Calculated properties

With DFT-r2SCAN, we obtain for the (1 0 -1) surface plane of TbCsP4O12 (P21, No. 4) (top layer a half-occupied layer of O, then 2 O, a half-occupied layer of O and TbP) (remark: 4f levels left out) a height of occupied surface states above the valence-band maximum (VBM) of 0.68 eV, a depth of empty surface states below the conduction band minimum of 0.17 eV and an isotropic surface stress f (tensile positive) of 0.2 N/m.

Calculations on substitutional nitrogen on the oxygen site in SnHfO4 (Cmmm, No. 65) (on the 4i (0, 0.31, 0) site) with r2SCAN with HSE06 band edges (remark: further charges may be stable) yield a ZPL (h⁺ capture at q = -1) of 2.34 eV, a Franck–Condon shift for hole capture at charge -1 of 1.05 eV, a mean phonon energy ħω for hole capture at q = -1 of 52 meV, a HR factor S, lower limit (h⁺ capture, charge state -1) of 20.2, a classical barrier ΔEb for non-radiative hole capture in the -1 charge state of 0.40 eV and a PL peak position for radiative hole capture by the -1 charge state of 1.30 eV.

Calculations on substitutional tin on the antimony site in lapieite (NiCuSbS3) (optimal growth conditions for forming the defect) with r2SCAN with HSE06 band edges yield a ΔHf (EF = E_VBM + Eg/2) of 0.56 eV.

With DFT-r2SCAN, we obtain for the (1 0 -1) surface plane of Sc3YO (P21/c, No. 14) (top layer Sc, then YSc2O) a vertical relaxation of surface scandium (negative towards the centre of the slab) of -0.05 angstrom.

Calculations on the (1 0 0) surface plane of In3Ir (Pnma, No. 62) (top layer In, then Ir) with DFT-r2SCAN yield a surface energy γ of 0.94 J m⁻².

With DFT-HSE06, we obtain for a vacancy on the carbon sublattice in B2CS (I-42d, No. 122) (remark: further charges may be stable) a trap level Et − Ev (+2/0) of 0.95 eV, a trap depth Ec − Et (+2/0) of 1.27 eV, a trap level Et − Ev (0/-1) of 1.87 eV, a trap depth Ec − Et (0/-1) of 0.35 eV, a trap level Et − Ev (-1/-2) of 2.15 eV and a trap depth Ec − Et (-1/-2) of 0.07 eV.

With r2SCAN+rVV10, we obtain for KC6HO4Cl2·2H2O (P21/c, No. 14) an exfoliation energy (E_exf) of 25.1 meV/Å^2, an exfoliation energy of 29 meV atom⁻¹, an E_exf (unrelaxed layer) of 35.8 meV/Å^2, an ionization potential of the 2D sheet of 6.00 eV and a monolayer EA of 4.38 eV.

With DFT-r2SCAN, we obtain for the (0 0 1) surface plane of RuBa3O6 (C2/m, No. 12) (top layer a half-occupied layer of O, then Ba) an electron work function of 3.44 eV.